{"compound": "O vacancy with added H and F near the interface of monoclinic HfO2(001) on amorphous SiO2", "system": "0.7 Å into the monoclinic HfO2 from interface 1", "method": "HISS", "remark": "one site in one model; shallow levels aren't counted", "stable charge state with the Fermi level at the VBM of monoclinic HfO2 [e]": 2, "thermodynamically stable charge q with E_F at E_C of monoclinic HfO2 [e]": 0.00}